1. amorphous Ta2O5 surface with an OH density of 4.7 nm⁻², reaction Ru(tmm)(CO)3 → Ru(tmm)(CO)2* + CO (Ru(tmm)(CO)3 = tricarbonyl(trimethylenemethane)ruthenium) at a full inhibitor layer of acetylacetone (enol) (bound by Hacac + OH* → C5H7O2* + H2O; 3.1 per nm²), 1.27 nm² cell: r2SCAN+rVV10 (remark: not checked against measurements; one patch of a glass that a learned potential made; the slab has a lower form) energy change of reaction from isolated reactants to adsorbed products 0.79 eV, reaction energy to the fully separated products, referenced to the separated reactants 0.87 eV
2. the reaction SiHOCH(CH3)2* → SiOCH(CH3)2* + H* on Si-terminated C49-TiSi2(021) (axes a < c < b): RPBE//rev-vdW-DF2 (remark: not checked against measurements; the surface itself rearranges) reaction energy E_rxn, non-interacting separate adsorbates -0.98 eV
3. a-Si3N4 slab terminated by NH2 (4.3 nm⁻²) and NH (4.3 nm⁻²), reaction [CHO2]* + MoCl5 → Cl* + [CHO2]MoCl4 at a full inhibitor layer of HCOOH (bound by HCOOH + NH2* → CHO2* + NH3; 4.3 per nm²), less one molecule per cell,, 1.16 nm² cell: rev-vdW-DF2//r2SCAN+rVV10 (remark: not checked against measurements; its edge-sharing tetrahedra may be unusually reactive; one patch of a glass that a learned potential made; the slab has a lower form) energy change of reaction from isolated reactants to adsorbed products -0.08 eV
4. amorphous Hf2Si2O5N2, reaction Si-O + H2O → Si-OH + H-O of one molecule with one Si-O bond, mean over 3 typical bonds: r2SCAN on r2SCAN+rVV10 geometries (remark: the same calculation in r2SCAN+rVV10 missed its lab check on reaction energies; a learned potential made the glass; the search is unsure in glasses with a metal; at some sites the attacked bond doesn't fully break) product-state energy with the free molecule plus empty glass as the zero of energy (negative = more stable) 0.74 eV
5. bare TiN(100), reaction MoO2Cl2 → MoO2Cl* + Cl* at a full inhibitor layer of benzenethiol (bound by PhSH → C6H5S* + ½ H2; 2.8 per nm²), 1.78 nm² cell: optB88-vdW//r2SCAN+rVV10 (remark: not checked against measurements; the inhibitors move aside, over an unknown barrier) energy change of reaction from isolated reactants to adsorbed products -2.38 eV
6. the reaction Al(hfac)Cl* → AlCl* + hfac* on Al-terminated θ-CuAl2(001), hfac: hexafluoroacetylacetonate: RPBE//rev-vdW-DF2 (remark: this method puts whole depositions too far uphill; the surface itself rearranges) reaction energy E_rxn, non-interacting separate adsorbates 0.45 eV
7. CH3C(O)2CHC(CH2)O* → CH3C(O)2CHC(CH)O* + H* on Mo(110): rev-vdW-DF2 (remark: not checked against measurements) reaction energy E_rxn, non-interacting separate adsorbates -0.25 eV
8. the reaction SiBr3CH3* → SiBr2CH3* + Br* on Si-terminated Mo3Si(110): RPBE//rev-vdW-DF2 (remark: not checked against measurements; an adsorbed state has a lower form, perhaps behind a barrier) reaction energy E_rxn, non-interacting separate adsorbates -0.98 eV
9. hydrogenation of hfac* by CH3CH2OH* to hfacH* and CH3CH2O* on Cu(111), Hhfac: hexafluoroacetylacetone (enol), hfac: hexafluoroacetylacetonate: RPBE//rev-vdW-DF2 (remark: not checked against measurements) reaction energy E_rxn, non-interacting separate adsorbates -0.18 eV
10. bare W(110) slab, reaction MoF6 → MoF6* (between the inhibitors) at a full inhibitor layer of pyridine (bound by pyridine → C5H4N* + ½ H2; 4.7 per nm²), less one molecule per cell,, 1.48 nm² cell: optB88-vdW//r2SCAN+rVV10 (remark: not checked against measurements; other bonds change too; the inhibitors move aside, over an unknown barrier) energy change of reaction from isolated reactants to adsorbed products -2.69 eV
11. CH2N(CH2)CHCH* → CH2NCH2* + C2H2* on Ni-terminated δ-Ni2Si(100) (lattice parameters b < a < c): r2SCAN+rVV10//rev-vdW-DF2 (remark: not checked against measurements) reaction energy E_rxn, non-interacting separate adsorbates -0.09 eV
12. the reaction Mo((CH3)3CN)2(N(CH3)2)2* → Mo((CH3)3CN)2(CH3NCH2)(N(CH3)2)* + H* on Si-terminated hexagonal MoSi2(10-11): optB88-vdW//rev-vdW-DF2 (remark: this method puts whole depositions too far uphill) reaction energy E_rxn, non-interacting separate adsorbates -0.54 eV